Simulation summary

HSE06 ΔSCF on r2SCAN geometries run on amorphous InGaZnO_x (In/Ga/Zn molar ratio 1/4/1), Ga atom (neighbours O at 1.83, 1.85, 1.87 and 1.91 Å; nearest metal Ga at 3.19 Å; 2.42 Å from the defect) at interstitial H (charge +1; as a hydroxyl; nearest metals Ga at 2.3 Å, Zn at 2.3 Å, Ga at 2.4 Å, Ga at 2.5 Å and In at 2.8 Å) (remark: not checked against measurements; a learned potential made the glass; without the cell's charged background, about 0.2 eV higher per unit of positive charge) finished: core-level Ga 2p binding-energy shift (relative to its element's mean in the defect-free film) = 0.55 eV